Task: estimate the r2SCAN molecular dynamics result for the recoil ejection of O from the surface of aminated monoclinic HfO2(001), with 3.8 bridging NH2 and 3.8 bridging OH per nm² (kick along the outward normal to the O atom, which has 2 O-Hf bonds to the surface and lies 1.25 Å below the highest atom, 1.06 nm² cell at 0 K, one trajectory after a recoil of 11.03 eV).
Answer: peak magnitude of the restoring force acting on the O recoil 5.58 eV/Å, outward normal displacement of O at peak force 0.80 angstrom, angle between the flight direction and the surface normal as the O comes clear 17 degrees, kinetic energy of the outgoing oxygen atom transverse to the surface normal as it comes free 0.10 eV, total kinetic energy of the slab atoms at the moment the O comes clear 0.51 eV and maximum substrate atom displacement at the moment of O escape 0.32 angstrom

Task: estimate the r2SCAN result for a Hf<sub>La</sub>-V<sub>O</sub> pair in hexagonal La<sub>2</sub>O<sub>3</sub> (charge q = +1, host site O (CN 6, d(O–La) = 2.73 Å)) (remark: leaves out electrons in basins with no nucleus).
Answer: Bader charge on a single O atom at 4.2 Å from the defect centre -1.38 e, Bader charge on a single La atom at 4.3 Å from the defect centre 1.97 e, Bader charge on a single O atom at 4.3 Å from the defect centre -1.38 e, Bader charge on a single La atom at 4.9 Å from the defect centre 2.09 e and Bader charge on a single La atom at 5.0 Å from the defect centre 2.09 e

Task: estimate the rev-vdW-DF2 result for the MoSi<sub>2</sub>(110) surface step SiBrCl(a) → SiCl(a) + Br(a) (tetragonal phase, Mo/Si-terminated) (remark: not checked against measurements).
Answer: surface reaction energy ΔE, each adsorbate in its own cell -0.32 eV

Task: estimate the LDA result for vacancy-compensated In-doped Pca2₁ HfO<sub>2</sub>, In on 6.25% of cation sites and vacancies on 1.56% of O sites ((111)-oriented film at -2% epitaxial strain, biaxial, one Hf<sub>30</sub>In<sub>2</sub>O<sub>63</sub> special quasirandom structure, uniform switching through the t-phase) (remark: not checked against measurements; the tetragonal structure is distorted).
Answer: energy barrier to polarisation reversal, ΔE<sub>b</sub> 47.0 meV per formula unit, ΔE between final and initial polarization states, E<sub>final</sub> − E<sub>initial</sub>, with dopants kept on their original sites 5.2 meV per formula unit and spontaneous polarization P<sub>s</sub> (half the switched charge along c) 55.5 μC/cm2